Relaxed structures from a DFT study of these cases:
- a 2-atom W cluster on α-cristobalite SiO2(101) with 2.4 OSiMe3 and 2.4 OH per nm²
- a single W adatom on α-cristobalite SiO2(101) with 2.4 OSiMe3 and 2.4 OH per nm²
- a 3-atom W cluster on α-cristobalite SiO2(101) with 2.4 OSiMe3 and 2.4 OH per nm²
- a 4-atom W cluster on α-cristobalite SiO2(101) with 2.4 OSiMe3 and 2.4 OH per nm²
- a 5-atom W cluster on α-cristobalite SiO2(101) with 2.4 OSiMe3 and 2.4 OH per nm²
- a 6-atom W cluster on α-cristobalite SiO2(101) with 2.4 OSiMe3 and 2.4 OH per nm²

They can include metastable forms and reference structures, such as a clean host or a free molecule. Learned potentials proposed many of the starting structures, and made any amorphous part.

A slab (C12H48O64Si36W5), relaxed in r2SCAN+rVV10 with the first 40 atoms held:
165
Lattice="12.8567 0 0 -2.0524 12.6918 0 0 0 30.6" pbc="T T F"
H 7.08 2.814 2
H 3.353 5.987 2
H -0.375 9.16 2
H 8.755 12.333 2
H 1.73 0.184 2.474
H 10.859 3.357 2.474
H 7.132 6.53 2.474
H 3.405 9.703 2.474
O 5.86 1.102 3.332
O 2.133 4.275 3.332
O 11.262 7.448 3.332
O 7.535 10.621 3.332
Si 6.589 2.542 3.355
Si 2.862 5.715 3.355
Si -0.866 8.888 3.355
Si 8.264 12.061 3.355
Si 2.254 0.294 3.843
O 9.266 0.518 3.774
Si 11.383 3.467 3.843
O 5.539 3.691 3.774
Si 7.656 6.64 3.843
O 1.812 6.864 3.774
Si 3.929 9.813 3.843
O 10.942 10.037 3.774
O 0 2.816 3.898
O 9.129 5.989 3.898
O 5.402 9.162 3.898
O 1.675 12.335 3.898
Si 5.232 0.017 4.345
O 2.383 1.84 4.29
Si 1.505 3.19 4.345
O 11.512 5.013 4.29
Si 10.634 6.363 4.345
O 7.785 8.186 4.29
Si 6.907 9.536 4.345
O 4.058 11.358 4.29
O 7.806 2.577 4.414
O 4.078 5.75 4.414
O 0.351 8.923 4.414
O 9.48 12.096 4.414
Si 1.652 8.076 4.825
Si 10.775 11.237 4.847
Si 9.103 1.715 4.851
O 10.406 2.672 4.87
Si 5.375 4.891 4.855
O 6.685 5.838 4.866
O 2.96 9.02 4.863
O -0.774 12.188 4.865
O 5.268 0.659 5.832
O 7.036 10.156 5.829
O 1.446 3.799 5.853
O 10.687 6.947 5.852
O 8.898 1.105 6.332
O 1.43 7.509 6.305
O 10.555 10.636 6.326
O 5.17 4.319 6.356
O 5.907 8.213 7.16
O 1.986 11.481 7.157
Si 4.766 0.227 7.305
O 9.551 5.094 7.337
Si 10.225 6.571 7.35
Si 6.528 9.7 7.286
O 0.368 1.945 7.366
Si 1.021 3.421 7.375
O 3.634 7.014 7.673
Si 2.139 7.602 7.744
O 5.365 10.732 7.719
O 11.021 0.543 7.835
Si 9.52 1.123 7.826
O 7.299 3.8 7.829
Si 5.791 4.379 7.85
O 9.109 7.629 7.834
O -0.162 10.077 7.772
Si -1.653 10.699 7.805
O 3.711 1.299 7.886
O -0.032 4.469 8.023
Si 5.113 7.309 8.248
Si 1.33 10.475 8.245
O 6.012 0.164 8.328
O 2.348 3.505 8.29
Si 8.809 4.052 8.315
O 2.209 9.12 8.316
O -1.535 12.219 8.338
Si 12.506 0.901 8.384
O 9.575 2.647 8.374
O 5.867 5.891 8.419
O 11.46 6.635 8.383
O 7.704 9.755 8.391
O 1.248 6.687 8.698
O 8.593 0.202 8.775
O 4.904 3.466 8.842
O 10.294 9.816 8.797
Si 5.225 11.953 8.764
Si 3.545 2.588 8.851
Si -0.095 5.823 8.911
Si 8.984 8.874 8.864
O 5.106 8.029 9.697
O 1.373 11.159 9.722
H 4.822 8.948 9.77
H 0.861 11.966 9.843
O 12.535 1.516 9.864
O 8.86 4.624 9.873
H 8.62 5.546 10.039
H -0.025 8.747 10.08
O 5.004 11.261 10.208
O 3.182 2.081 10.332
O 8.806 8.271 10.343
H 11.773 1.57 10.487
O -0.144 5.648 10.517
H 5.101 0.923 10.881
H 2.739 6.104 10.901
H 2.608 7.85 10.855
H 6.784 1.476 10.957
H 11.413 8.322 11.018
C -0.36 8.432 11.068
H 8.671 11.241 11.062
H 0.883 3.856 11.369
C 2.314 6.965 11.421
C 6.016 0.883 11.467
H 10.261 10.67 11.546
Si 0.451 6.834 11.571
H 6.169 9.261 11.697
Si 4.57 11.849 11.699
W 9.546 3.489 11.818
H -0.124 9.238 11.768
C 9.202 10.652 11.818
Si 2.887 2.423 11.922
Si 8.617 8.886 11.891
H 2.473 10.585 11.883
H 0.508 2.173 11.976
H 3.963 4.638 11.978
H 6.936 12.288 12.011
C 1.136 3.091 12.108
H 6.543 7.612 12.165
C 6.823 8.657 12.324
H 2.197 0.116 12.387
H 5.856 1.365 12.433
H 5.123 3.396 12.437
H 2.783 7.028 12.406
C 4.081 3.705 12.533
H 3.837 9.654 12.524
C 3.39 10.651 12.473
C 6.131 12.017 12.734
W 11.662 3.13 12.847
H 9.106 11.18 12.771
C 2.871 0.828 12.872
H 9.633 6.832 12.861
H 3.848 0.36 12.973
W 9.498 1.415 13.01
H 1.1 3.474 13.145
C 9.629 7.904 13.099
H 10.665 8.235 13.156
C 0.057 6.402 13.33
H 6.466 11.128 13.262
H 6.631 8.896 13.373
H 7.938 0.088 13.522
H -0.958 6.031 13.491
H 3.128 10.95 13.491
H 3.892 3.926 13.588
H 0.746 5.659 13.738
H 2.473 1.003 13.875
H 0.192 7.309 13.931
W 9.344 3.883 14.119
H 9.195 8.012 14.098
W 10.799 2.177 14.814

A slab (C12H48O64Si36W5), relaxed in r2SCAN+rVV10 with the first 40 atoms held:
165
Lattice="12.8567 0 0 -2.0524 12.6918 0 0 0 30.6" pbc="T T F"
H 7.08 2.814 2
H 3.353 5.987 2
H -0.375 9.16 2
H 8.755 12.333 2
H 1.73 0.184 2.474
H 10.859 3.357 2.474
H 7.132 6.53 2.474
H 3.405 9.703 2.474
O 5.86 1.102 3.332
O 2.133 4.275 3.332
O 11.262 7.448 3.332
O 7.535 10.621 3.332
Si 6.589 2.542 3.355
Si 2.862 5.715 3.355
Si -0.866 8.888 3.355
Si 8.264 12.061 3.355
Si 2.254 0.294 3.843
O 9.266 0.518 3.774
Si 11.383 3.467 3.843
O 5.539 3.691 3.774
Si 7.656 6.64 3.843
O 1.812 6.864 3.774
Si 3.929 9.813 3.843
O 10.942 10.037 3.774
O 0 2.816 3.898
O 9.129 5.989 3.898
O 5.402 9.162 3.898
O 1.675 12.335 3.898
Si 5.232 0.017 4.345
O 2.383 1.84 4.29
Si 1.505 3.19 4.345
O 11.512 5.013 4.29
Si 10.634 6.363 4.345
O 7.785 8.186 4.29
Si 6.907 9.536 4.345
O 4.058 11.358 4.29
O 7.806 2.577 4.414
O 4.078 5.75 4.414
O 0.351 8.923 4.414
O 9.48 12.096 4.414
Si 9.104 1.721 4.837
Si 5.378 4.894 4.844
Si 1.648 8.069 4.837
O 10.411 2.67 4.867
O 6.682 5.847 4.865
O 2.957 9.015 4.865
Si 10.778 11.231 4.853
O -0.779 12.194 4.867
O 5.241 0.61 5.848
O 1.524 3.821 5.843
O 10.659 7.018 5.823
O 6.963 10.164 5.839
O 8.898 1.116 6.316
O 5.199 4.295 6.33
O 1.417 7.481 6.316
O 10.599 10.608 6.334
O 9.619 5.079 7.204
O 5.828 8.26 7.198
O 0.463 1.936 7.276
Si 10.23 6.574 7.313
Si 6.491 9.729 7.321
O 2.071 11.444 7.345
Si 4.801 0.216 7.355
Si 1.119 3.418 7.355
O 3.62 6.911 7.642
O 11.092 0.583 7.711
Si 9.587 1.169 7.771
O 7.389 3.794 7.761
Si 5.878 4.359 7.795
Si 2.139 7.543 7.756
O -0.12 10.04 7.844
Si -1.618 10.635 7.823
O 3.731 1.292 7.897
O 9.107 7.569 7.91
O 5.391 10.771 7.878
O 0.012 4.424 7.974
Si 12.585 0.865 8.222
Si 5.086 7.252 8.225
O 6.106 0.281 8.306
O 9.707 2.684 8.318
O 2.396 3.471 8.334
Si 8.899 4.083 8.261
O 5.935 5.884 8.346
O 11.52 6.646 8.278
O 2.253 9.048 8.33
O -1.513 12.184 8.307
O 7.721 9.74 8.362
Si 1.367 10.413 8.385
O 8.707 0.265 8.762
O 4.998 3.452 8.784
O 1.265 6.643 8.761
O 10.312 9.745 8.799
Si 5.294 12.081 8.824
Si 3.64 2.576 8.87
Si -0.098 5.785 8.851
Si 8.962 8.854 8.896
O 5.022 7.886 9.717
O 12.606 1.483 9.772
O 9.002 4.683 9.758
H 4.603 8.746 9.826
O 1.392 10.996 9.883
H 12.037 2.244 9.955
H 8.487 5.463 9.984
O 3.422 2.136 10.395
O -0.328 5.468 10.41
O 8.721 8.342 10.398
H 0.582 11.252 10.384
O 5.081 11.633 10.353
H -0.313 8.636 10.599
H 7.667 1.942 10.705
H 5.906 1.802 10.776
H 6.726 5.978 10.896
H 4.074 5.161 11.01
H 10.911 8.082 11.087
C 6.827 1.614 11.326
H 1.13 3.927 11.324
H 2.104 7.267 11.298
C -0.895 8.131 11.376
H 6.41 9.898 11.409
H 5.436 4.175 11.541
W 0.067 0.281 11.638
C 4.406 4.448 11.769
C 7.326 6.209 11.779
Si -0.168 6.441 11.752
Si 7.931 7.966 11.819
Si 4.997 12.513 11.761
H 7.403 12.671 11.804
Si 3.344 2.923 11.864
H 8.107 5.458 11.909
H 5.537 8.486 12
W 11.025 10.6 12.018
C 6.456 9.063 12.107
H 6.83 2.241 12.22
C 1.575 3.376 12.152
C 1.606 6.821 12.163
H 0.962 2.471 12.336
H -0.759 8.665 12.343
H 2.726 11.734 12.299
H 2.193 5.965 12.485
H 6.651 6.103 12.632
C 6.67 12.435 12.621
H 4.405 4.966 12.733
H 10.727 5.39 12.798
C 3.702 11.682 12.787
H 3.969 10.626 12.883
W 9.157 12.108 12.911
H 1.623 7.565 12.966
H 1.486 3.974 13.062
C 11.761 5.57 13.102
H 6.485 9.451 13.128
H 6.807 11.441 13.058
H 3.363 0.865 13.202
C 3.895 1.82 13.242
H 9.928 7.407 13.212
H 4.967 1.637 13.259
H -0.652 4.592 13.3
C 9.086 8.095 13.265
H 8.776 0.508 13.401
H 9.483 9.109 13.438
H 3.609 12.101 13.789
H 11.753 6.138 14.034
W -1.124 11.595 13.985
W 12.633 0.909 14.086
H 3.618 2.289 14.191
H 8.514 7.836 14.163

A slab (C12H48O64Si36W5, net moment 2 μB), relaxed in r2SCAN+rVV10 with the first 40 atoms held:
165
Lattice="12.8567 0 0 -2.0524 12.6918 0 0 0 30.6" pbc="T T F"
H 7.08 2.814 2
H 3.353 5.987 2
H -0.375 9.16 2
H 8.755 12.333 2
H 1.73 0.184 2.474
H 10.859 3.357 2.474
H 7.132 6.53 2.474
H 3.405 9.703 2.474
O 5.86 1.102 3.332
O 2.133 4.275 3.332
O 11.262 7.448 3.332
O 7.535 10.621 3.332
Si 6.589 2.542 3.355
Si 2.862 5.715 3.355
Si -0.866 8.888 3.355
Si 8.264 12.061 3.355
Si 2.254 0.294 3.843
O 9.266 0.518 3.774
Si 11.383 3.467 3.843
O 5.539 3.691 3.774
Si 7.656 6.64 3.843
O 1.812 6.864 3.774
Si 3.929 9.813 3.843
O 10.942 10.037 3.774
O 0 2.816 3.898
O 9.129 5.989 3.898
O 5.402 9.162 3.898
O 1.675 12.335 3.898
Si 5.232 0.017 4.345
O 2.383 1.84 4.29
Si 1.505 3.19 4.345
O 11.512 5.013 4.29
Si 10.634 6.363 4.345
O 7.785 8.186 4.29
Si 6.907 9.536 4.345
O 4.058 11.358 4.29
O 7.806 2.577 4.414
O 4.078 5.75 4.414
O 0.351 8.923 4.414
O 9.48 12.096 4.414
Si 9.104 1.722 4.839
Si 5.38 4.896 4.838
Si 1.645 8.066 4.837
O 10.412 2.669 4.867
O 6.683 5.849 4.864
O 2.955 9.012 4.866
Si 10.78 11.231 4.853
O -0.781 12.199 4.869
O 5.238 0.672 5.825
O 10.699 6.999 5.829
O 6.933 10.163 5.848
O 1.518 3.789 5.852
O 8.896 1.128 6.323
O 5.21 4.294 6.322
O 1.405 7.45 6.306
O 10.622 10.591 6.328
O 9.757 5.029 7.25
O 5.871 8.233 7.218
O 2.147 11.435 7.215
Si 4.848 0.217 7.329
Si 10.312 6.546 7.327
Si 6.527 9.705 7.348
O 0.523 1.94 7.431
Si 1.183 3.42 7.387
O 3.643 6.874 7.566
O 11.123 0.595 7.651
O 7.461 3.841 7.684
Si 2.174 7.526 7.72
Si 9.609 1.152 7.767
Si 5.936 4.353 7.761
O -0.049 10.047 7.796
Si -1.562 10.603 7.804
O 9.158 7.515 7.899
O 3.777 1.231 7.987
O 0.107 4.453 8.004
O 5.441 10.702 8.016
O 6.186 0.267 8.229
Si 5.084 7.225 8.21
O 2.333 9.045 8.236
Si 12.588 0.827 8.268
O 2.515 3.49 8.287
Si 8.947 4.073 8.277
O 5.943 5.863 8.35
O 11.594 6.662 8.299
O 7.811 9.709 8.325
Si 1.46 10.418 8.28
O -1.511 12.142 8.318
O 9.707 2.649 8.373
O 5.122 3.378 8.74
O 8.775 0.205 8.758
O 1.328 6.683 8.8
O 10.398 9.687 8.781
Si 3.722 2.578 8.877
Si -0.024 5.806 8.885
Si 9.038 8.811 8.872
Si 5.328 12.079 8.863
O 4.939 7.861 9.695
O 1.569 11.101 9.722
O 8.975 4.681 9.777
H 4.405 8.659 9.777
O 12.485 1.258 9.873
H 8.439 5.454 9.98
H 12.001 2.057 10.118
H 3.081 5.431 10.28
H 6.458 2.225 10.427
O 3.492 2.29 10.443
O -0.257 5.437 10.428
O 8.816 8.299 10.373
H 0.877 11.01 10.439
O 5.024 11.796 10.416
H 4.75 5.021 10.687
H 6.625 6.176 10.657
H 8.155 1.898 10.795
H 6.193 9.665 10.848
H 10.865 7.986 10.994
C 3.732 5.06 11.075
C 7.138 1.85 11.194
H -0.273 8.545 11.21
H 0.774 3.568 11.314
H 4.355 0.333 11.451
C 7.058 6.4 11.631
C -1.1 7.921 11.613
W -1.642 12.582 11.579
Si 6.784 0.097 11.714
Si 3.218 3.383 11.69
Si 7.869 8.077 11.733
C 6.691 9.492 11.797
H 7.746 5.601 11.923
H 3.724 5.796 11.878
Si -0.408 6.203 11.889
H 7.104 2.535 12.043
C 1.429 3.231 12.117
H 1.86 7.125 12.056
H 7.252 10.394 12.052
H 2.747 11.421 12.175
C 2.931 12.509 12.194
H 1.215 2.17 12.333
H 6.23 6.374 12.345
H 10.324 5.065 12.365
W -1.049 10.329 12.399
H 5.925 9.339 12.561
C 1.192 6.601 12.744
H 11.504 8.188 12.662
W 0.492 12.062 12.8
C 11.283 5.157 12.882
H 5.254 2.776 13.026
H 1.173 3.763 13.033
H 11.686 4.15 13.007
H 6.851 12.463 12.955
H 4.848 0.225 13.204
C 4.195 2.952 13.213
H 1.729 5.763 13.179
C 5.785 12.396 13.188
C 8.859 8.066 13.3
H 9.558 7.233 13.367
H 0.954 7.309 13.546
H 9.398 9.001 13.488
H 5.591 11.414 13.616
H 3.773 2.089 13.739
W 10.729 12.466 13.829
H 4.119 3.802 13.899
H 11.105 5.571 13.877
H 7.621 0.452 13.957
H 8.14 7.944 14.118
W -0.562 10.984 14.685

A slab (C12H48O64Si36W5, net moment 2 μB), relaxed in r2SCAN+rVV10 with the first 40 atoms held:
165
Lattice="12.8567 0 0 -2.0524 12.6918 0 0 0 30.6" pbc="T T F"
H 7.08 2.814 2
H 3.353 5.987 2
H -0.375 9.16 2
H 8.755 12.333 2
H 1.73 0.184 2.474
H 10.859 3.357 2.474
H 7.132 6.53 2.474
H 3.405 9.703 2.474
O 5.86 1.102 3.332
O 2.133 4.275 3.332
O 11.262 7.448 3.332
O 7.535 10.621 3.332
Si 6.589 2.542 3.355
Si 2.862 5.715 3.355
Si -0.866 8.888 3.355
Si 8.264 12.061 3.355
Si 2.254 0.294 3.843
O 9.266 0.518 3.774
Si 11.383 3.467 3.843
O 5.539 3.691 3.774
Si 7.656 6.64 3.843
O 1.812 6.864 3.774
Si 3.929 9.813 3.843
O 10.942 10.037 3.774
O 0 2.816 3.898
O 9.129 5.989 3.898
O 5.402 9.162 3.898
O 1.675 12.335 3.898
Si 5.232 0.017 4.345
O 2.383 1.84 4.29
Si 1.505 3.19 4.345
O 11.512 5.013 4.29
Si 10.634 6.363 4.345
O 7.785 8.186 4.29
Si 6.907 9.536 4.345
O 4.058 11.358 4.29
O 7.806 2.577 4.414
O 4.078 5.75 4.414
O 0.351 8.923 4.414
O 9.48 12.096 4.414
Si 9.099 1.722 4.833
Si 5.378 4.891 4.847
Si 1.646 8.069 4.839
O 10.413 2.663 4.869
O 6.681 5.846 4.865
O 2.957 9.013 4.866
Si 10.779 11.232 4.856
O -0.778 12.194 4.867
O 1.552 3.844 5.831
O 10.678 7.003 5.827
O 6.964 10.158 5.845
O 5.265 0.601 5.852
O 8.828 1.131 6.306
O 5.202 4.278 6.328
O 1.389 7.487 6.316
O 10.607 10.629 6.349
O 0.483 1.905 7.151
O 9.567 5.072 7.177
O 5.767 8.289 7.194
Si 1.113 3.399 7.318
Si 10.208 6.553 7.303
Si 6.479 9.732 7.328
O 2.1 11.437 7.348
Si 4.826 0.213 7.362
O 11.057 0.613 7.567
Si 9.558 1.189 7.736
O 3.571 6.913 7.654
O 7.354 3.796 7.834
Si 5.847 4.372 7.808
Si 2.087 7.536 7.768
O 3.756 1.303 7.877
O -0.017 4.387 7.921
O 9.088 7.567 7.859
O -0.133 10.118 7.907
Si -1.652 10.641 7.855
O 5.402 10.797 7.892
Si 12.53 0.912 8.116
Si 5.038 7.272 8.221
O 6.114 0.286 8.34
O 9.697 2.695 8.299
O 2.352 3.431 8.342
Si 8.882 4.091 8.271
O 5.904 5.912 8.305
O 11.471 6.586 8.307
O 2.196 9.034 8.358
O 7.699 9.707 8.383
Si 1.379 10.443 8.415
O -1.641 12.193 8.385
O 8.725 0.287 8.767
O 4.943 3.501 8.811
Si -0.129 5.724 8.84
O 1.213 6.615 8.757
O 10.291 9.712 8.804
Si 5.316 12.097 8.849
Si 3.62 2.569 8.869
Si 8.944 8.81 8.896
O 12.546 1.548 9.635
O 4.984 7.888 9.721
O 9.05 4.695 9.761
H 12.053 2.335 9.892
H 4.516 8.718 9.857
O 1.486 11.087 9.878
H 8.499 5.436 10.032
O 3.4 2.084 10.376
O -0.331 5.325 10.383
O 8.719 8.225 10.373
O 5.155 11.655 10.386
H 6.526 5.942 10.513
H 0.737 11.194 10.518
H 7.48 2.012 10.835
H -0.255 8.488 11.026
H 5.779 1.603 11.064
W -1.957 12.505 11.104
H 10.904 7.864 11.154
H 6.358 9.744 11.236
H 1.145 3.835 11.409
H 2.098 6.876 11.424
C 6.769 1.536 11.518
H 4.051 4.9 11.546
C 6.983 6.136 11.481
C -0.958 7.867 11.604
Si 7.818 7.791 11.717
H 7.624 5.297 11.764
Si -0.217 6.155 11.821
Si 5.211 12.467 11.831
Si 3.201 2.623 11.927
H 9.529 0.741 12.045
H 5.375 3.828 11.973
C 6.541 9.087 12.086
H 7.496 11.601 12.107
H 0.768 2.299 12.221
C 1.458 3.153 12.2
C 4.337 4.069 12.196
H 6.16 6.135 12.201
C 1.542 6.532 12.301
W -1.499 10.282 12.26
H 6.771 2.115 12.444
H 5.594 8.612 12.351
C 6.994 12.537 12.474
H 3.527 0.219 12.554
H 10.661 4.975 12.643
H 3.156 11.349 12.593
H 2.086 5.703 12.744
H -1.011 8.203 12.667
W 9.396 12.217 12.829
H 6.876 9.691 12.932
C 11.659 5.168 13.046
H 1.533 7.358 13.02
C 4.146 11.532 13.019
C 3.624 1.199 13.08
H 9.617 6.748 13.081
W -0.602 12.325 13.079
H 1.374 3.661 13.163
H 12.117 4.198 13.239
H 4.284 4.427 13.229
C 8.883 7.541 13.207
H 4.592 10.561 13.239
H 4.658 1.208 13.427
H 9.398 8.459 13.514
H 6.973 12.583 13.572
H 3.001 1.239 13.992
H 11.547 5.69 13.998
H 8.217 7.238 14.024
H 4.02 12.06 13.966
W 10.647 11.026 14.402

A slab (C12H48O64Si36W5), relaxed in r2SCAN+rVV10 with the first 40 atoms held:
165
Lattice="12.8567 0 0 -2.0524 12.6918 0 0 0 30.6" pbc="T T F"
H 7.08 2.814 2
H 3.353 5.987 2
H -0.375 9.16 2
H 8.755 12.333 2
H 1.73 0.184 2.474
H 10.859 3.357 2.474
H 7.132 6.53 2.474
H 3.405 9.703 2.474
O 5.86 1.102 3.332
O 2.133 4.275 3.332
O 11.262 7.448 3.332
O 7.535 10.621 3.332
Si 6.589 2.542 3.355
Si 2.862 5.715 3.355
Si -0.866 8.888 3.355
Si 8.264 12.061 3.355
Si 2.254 0.294 3.843
O 9.266 0.518 3.774
Si 11.383 3.467 3.843
O 5.539 3.691 3.774
Si 7.656 6.64 3.843
O 1.812 6.864 3.774
Si 3.929 9.813 3.843
O 10.942 10.037 3.774
O 0 2.816 3.898
O 9.129 5.989 3.898
O 5.402 9.162 3.898
O 1.675 12.335 3.898
Si 5.232 0.017 4.345
O 2.383 1.84 4.29
Si 1.505 3.19 4.345
O 11.512 5.013 4.29
Si 10.634 6.363 4.345
O 7.785 8.186 4.29
Si 6.907 9.536 4.345
O 4.058 11.358 4.29
O 7.806 2.577 4.414
O 4.078 5.75 4.414
O 0.351 8.923 4.414
O 9.48 12.096 4.414
Si 9.103 1.716 4.84
Si 1.654 8.077 4.823
O 10.407 2.672 4.868
Si 5.371 4.89 4.85
O 6.684 5.834 4.868
O 2.96 9.022 4.863
Si 10.776 11.234 4.853
O -0.774 12.187 4.865
O 5.262 0.634 5.842
O 10.712 6.998 5.838
O 6.997 10.145 5.843
O 1.482 3.781 5.857
O 8.886 1.1 6.313
O 5.126 4.305 6.338
O 1.444 7.493 6.295
O 10.566 10.625 6.334
O 9.531 5.066 7.071
O 5.865 8.221 7.185
O 2.043 11.44 7.227
Si 4.807 0.198 7.332
O 0.462 1.854 7.328
Si 10.23 6.52 7.301
Si 6.524 9.694 7.32
Si 1.073 3.348 7.365
O 7.287 3.756 7.708
O 3.625 6.951 7.707
Si 2.131 7.55 7.745
O 11.05 0.572 7.758
Si 9.549 1.144 7.784
Si 5.782 4.345 7.813
O -0.14 10.059 7.776
Si -1.643 10.649 7.817
O 3.735 1.253 7.919
O 9.111 7.521 7.895
O 5.416 10.736 7.85
O -0.027 4.355 7.994
Si 8.807 4.066 8.1
O 6.072 0.186 8.327
O 9.612 2.693 8.285
O 2.375 3.454 8.312
Si 5.111 7.265 8.256
O 2.206 9.054 8.341
Si 1.351 10.427 8.287
Si 12.529 0.868 8.351
O 5.904 5.857 8.377
O 11.427 6.472 8.379
O 7.744 9.689 8.381
O -1.569 12.156 8.389
O 1.205 6.624 8.652
O 8.652 0.259 8.777
O 4.931 3.437 8.836
O 10.329 9.715 8.795
Si 5.282 12.008 8.846
Si 3.577 2.544 8.882
Si -0.091 5.704 8.883
Si 8.999 8.802 8.889
O 8.903 4.787 9.592
O 5.139 7.922 9.731
O 12.522 1.495 9.829
H 8.473 5.638 9.752
O 1.373 11.053 9.786
H 4.792 8.808 9.877
H 0.977 11.921 9.911
H 11.724 1.801 10.319
H -0.331 8.553 10.314
O 5.093 11.471 10.341
O 3.232 2.042 10.368
O 8.787 8.24 10.386
O -0.077 5.472 10.482
H 2.861 6.223 10.737
H 2.45 7.93 10.741
H 7.1 1.817 10.764
H 5.476 1.177 11.012
C 2.336 6.999 11.297
C -0.477 8.15 11.319
W 9.752 3.74 11.383
H 11.314 7.949 11.43
C 6.466 1.259 11.464
H 6.308 9.728 11.536
H 0.725 3.446 11.568
Si 0.528 6.608 11.581
H 9.507 10.896 11.65
H 7.564 12.119 11.69
Si 5.141 12.264 11.835
Si 2.917 2.306 11.972
H 6.12 8.036 12.014
Si 8.489 8.672 11.969
H -0.189 8.932 12.026
H 0.531 1.716 12.063
H 3.591 4.684 12.064
C 1.083 2.657 12.242
C 6.681 8.953 12.204
H 2.849 7.123 12.255
H 6.385 1.869 12.369
H 4.966 3.626 12.373
C 9.552 10.124 12.422
H 0.77 12.573 12.444
H 10.596 9.84 12.545
H 3.018 11.166 12.474
C 6.859 12.4 12.483
C 3.899 3.764 12.562
H 8.076 6.449 12.831
C 3.26 0.758 12.928
W 11.494 2.893 12.895
H 9.888 6.8 12.933
C 4.006 11.27 12.929
W 9.362 1.803 12.97
H 4.323 0.575 13.062
C 8.859 7.191 13.098
H 4.408 10.267 13.08
H 6.494 9.275 13.231
H 1.023 2.962 13.301
C 0.37 5.947 13.303
H 9.206 10.584 13.35
H 7.005 11.711 13.321
W 9.342 4.681 13.423
H 1.179 5.253 13.541
H -0.589 5.454 13.519
H 3.767 3.908 13.638
H 2.808 0.839 13.921
H 3.889 11.73 13.913
H 0.462 6.782 14.007
H 8.737 7.509 14.137
H 8.541 1.848 14.736
W 10.065 2.997 14.896
